Calculated properties

We ran DD-r2SCAN on interstitial O in hexagonal La2O3 (space group P-3m1) (net spin 1 μB at charge -1 and 0 μB at charge -2) (remark: one charge is never the lowest (negative U); such values missed their lab check) and found that its Eem for electron capture at q = -1 (vertical, if radiative) is 2.47 eV and its vertical defect-to-conduction-band transition energy, initial charge -2 is 5.13 eV.
When a substitutional Cu impurity at the Al site in alpha-alumina (space group R3̄c, No. 167) (net spin 2 μB at charge 0 and 1 μB at charge -1) is calculated with HISS (remark: such values missed their lab check), the Eem for electron capture at q = 0 (vertical, if radiative) is 5.38 eV, the vertical defect-to-conduction-band transition energy, initial charge -1 is 7.86 eV, the vertical PL energy, valence band hole captured by the defect at q = -1 is 1.58 eV and the vertical optical ionization energy, hole to the valence band, initial charge state 0 is 4.07 eV.
When a substitutional Ga impurity at the Zr site in monoclinic zirconia (space group P2₁/c, No. 14) (net spin 1 μB at charge 0 and 0 μB at charge -1) is calculated with HISS (remark: the same atoms are lower as another defect; such values missed their lab check), the Eem for electron capture at q = 0 (vertical, if radiative) is 3.15 eV.
When a native O interstitial in β-gallium oxide (net spin 1 μB at charge +1 and 0 μB at charge 0) is calculated with DD-r2SCAN (remark: the host also self-traps holes; such values missed their lab check), the vertical PL energy, valence band hole captured by the defect at q = 0 is 0.51 eV and the vertical optical ionization energy, hole to the valence band, initial charge state +1 is 3.96 eV.
When P on N's site in wurtzite AlN (space group P63mc) (net spin 1 μB at charge +3 and 0 μB at charge +2) is calculated with HISS (remark: the same atoms are lower as another defect; such values missed their lab check), the Eem for electron capture at q = +3 (vertical, if radiative) is 4.97 eV and the vertical optical ionization energy, hole to the valence band, initial charge state +3 is 1.65 eV.
We ran HISS on Y on Hf's site next to a vacancy of O in monoclinic HfO2 (space group P21/c) (on the O site with 3 Hf neighbours at a mean 2.08 Å, net spin 0 μB at charge +1 and 1 μB at charge 0, in a metastable form at charge 0) (remark: the host also self-traps holes; such values missed their lab check) and found that its vertical PL energy, valence band hole captured by the defect at q = 0 is 3.16 eV and its vertical optical ionization energy, hole to the valence band, initial charge state +1 is 5.95 eV.
We ran HSE06 on a substitutional Ag impurity at the Ga site in zincblende gallium phosphide (space group F4̄3m, No. 216) (net spin 3 μB at charge +1 and 2 μB at charge 0) (remark: the spin is unsure; such energies were too low in their lab check) and found that its Eem for electron capture at q = +1 (vertical, if radiative) is 2.09 eV and its vertical optical ionization energy, hole to the valence band, initial charge state +1 is 0.17 eV.
When a substitutional Pd impurity at the Ga site in cubic gallium arsenide (net spin 2 μB at charge +1 and 3 μB at charge 0) is calculated with DD-r2SCAN (remark: the spin is unsure; such values missed their lab check), the Eem for electron capture at q = +1 (vertical, if radiative) is 1.15 eV, the vertical defect-to-conduction-band transition energy, initial charge 0 is 1.27 eV, the vertical PL energy, valence band hole captured by the defect at q = 0 is 0.08 eV and the vertical optical ionization energy, hole to the valence band, initial charge state +1 is 0.20 eV.
When Mg on Si's site next to interstitial C in 4H-SiC (space group P63mc) (on the quasi-cubic site of Si, net spin 1 μB at charge +1 and 0 μB at charge 0, in a metastable form at charge +1) is calculated with r²SCAN (remark: one charge would lose its carrier to a band; such energies were too low in their lab check), the Eem for electron capture at q = +1 (vertical, if radiative) is 2.38 eV and the vertical optical ionization energy, hole to the valence band, initial charge state +1 is 0.23 eV.
We ran DD-r2SCAN on Al on Si's site next to Si on N's site in beta-Si3N4 (space group P63/m) (on the N site with 3 Si neighbours at a mean 1.73 Å, net spin 0 μB at charge +2 and 1 μB at charge +1) (remark: it has rearranged away from the named sites; one charge is never the lowest (negative U); such values missed their lab check) and found that its Eem for electron capture at q = +2 (vertical, if radiative) is 3.02 eV, its vertical defect-to-conduction-band transition energy, initial charge +1 is 6.47 eV, its vertical PL energy, valence band hole captured by the defect at q = +1 is 0.48 eV and its vertical optical ionization energy, hole to the valence band, initial charge state +2 is 3.93 eV.
When a substitutional Rh impurity at the Hf site in HZO (HfZrO₄) (space group Pc, No. 7) (net spin 1 μB at charge -2 and 0 μB at charge -3, in a metastable form at charge -2) is calculated with HISS (remark: such values missed their lab check), the Eem for electron capture at q = -2 (vertical, if radiative) is 0.82 eV and the vertical defect-to-conduction-band transition energy, initial charge -3 is 3.24 eV.
When Zn on Si's site next to interstitial Co in diamond cubic Si (space group Fd-3m) (net spin 1 μB at charge 0 and 2 μB at charge -1) is calculated with HISS (remark: the spin is unsure; such values missed their lab check), the Eem for electron capture at q = 0 (vertical, if radiative) is 0.72 eV, the vertical defect-to-conduction-band transition energy, initial charge -1 is 1.05 eV, the vertical PL energy, valence band hole captured by the defect at q = -1 is 0.38 eV and the vertical optical ionization energy, hole to the valence band, initial charge state 0 is 0.70 eV.
We ran DD-r2SCAN on a defect pair of a vacant O site and a vacant O site in low quartz (silica) (net spin 1 μB at charge +3 and 0 μB at charge +2, in a metastable form at charge +2) (remark: one charge is never the lowest (negative U); an unsure charge correction; such values missed their lab check) and found that its Eem for electron capture at q = +3 (vertical, if radiative) is 3.85 eV, its vertical defect-to-conduction-band transition energy, initial charge +2 is 8.73 eV, its vertical PL energy, valence band hole captured by the defect at q = +2 is 1.85 eV and its vertical optical ionization energy, hole to the valence band, initial charge state +3 is 6.73 eV.
When a substitutional Te impurity at the O site in bixbyite indium oxide (space group Ia3̄, No. 206) (net spin 0 μB at charge +4 and 1 μB at charge +3) is calculated with HSE06 (remark: it has rearranged away from the named sites; one charge is never the lowest (negative U); the host also self-traps holes; such energies were too low in their lab check), the vertical PL energy, valence band hole captured by the defect at q = +3 is 0.80 eV.
We ran DD-r2SCAN on a defect pair of a substitutional Si impurity at the Ga site and a substitutional N impurity at the O site in monoclinic IGZO (InGaZnO₄) (space group P2/m, No. 10) (with its cations ordered, on the O site with 2 Ga + 2 Zn neighbours at a mean 2.03 Å, net spin 1 μB at charge +1 and 0 μB at charge 0) (remark: such values missed their lab check) and found that its Eem for electron capture at q = +1 (vertical, if radiative) is 0.55 eV, its vertical defect-to-conduction-band transition energy, initial charge 0 is 3.13 eV, its vertical PL energy, valence band hole captured by the defect at q = 0 is 0.95 eV and its vertical optical ionization energy, hole to the valence band, initial charge state +1 is 3.53 eV.
We ran DD-r2SCAN on a substitutional Ni impurity at the Ti site in anatase (titanium dioxide) (net spin 0 μB at charge 0 and 1 μB at charge -1) (remark: the same atoms are lower as another defect; such values missed their lab check) and found that its Eem for electron capture at q = 0 (vertical, if radiative) is 1.76 eV and its vertical defect-to-conduction-band transition energy, initial charge -1 is 3.66 eV.
We ran HISS on Nb on Ge's site in rutile GeO2 (space group P42/mnm) (net spin 0 μB at charge +1 and 1 μB at charge 0) (remark: such values missed their lab check) and found that its Eem for electron capture at q = +1 (vertical, if radiative) is 0.80 eV, its vertical defect-to-conduction-band transition energy, initial charge 0 is 2.60 eV, its vertical PL energy, valence band hole captured by the defect at q = 0 is 2.44 eV and its vertical optical ionization energy, hole to the valence band, initial charge state +1 is 4.24 eV.
We ran HSE06 on a substitutional N impurity at the O site in rhombohedral lanthanum aluminate (space group R3̄c, No. 167) (net spin 2 μB at charge +1 and 1 μB at charge 0) (remark: one charge is never the lowest (negative U); the spin is unsure; such energies were too low in their lab check) and found that its Eem for electron capture at q = +1 (vertical, if radiative) is 3.12 eV, its vertical defect-to-conduction-band transition energy, initial charge 0 is 5.16 eV, its vertical PL energy, valence band hole captured by the defect at q = 0 is 0.30 eV and its vertical optical ionization energy, hole to the valence band, initial charge state +1 is 2.34 eV.
When a defect pair of a vacant N site and a substitutional Be impurity at the Ga site in wurtzite gallium nitride (net spin 1 μB at charge +1 and 0 μB at charge 0) is calculated with r²SCAN (remark: one charge is never the lowest (negative U); such energies were too low in their lab check), the Eem for electron capture at q = +1 (vertical, if radiative) is 1.09 eV and the vertical optical ionization energy, hole to the valence band, initial charge state +1 is 1.27 eV.
When a substitutional Al impurity at the Sn site in cassiterite (tin dioxide) (net spin 1 μB at charge 0 and 0 μB at charge -1) is calculated with HISS (remark: such values missed their lab check), the Eem for electron capture at q = 0 (vertical, if radiative) is 1.16 eV, the vertical defect-to-conduction-band transition energy, initial charge -1 is 4.00 eV and the vertical optical ionization energy, hole to the valence band, initial charge state 0 is 2.89 eV.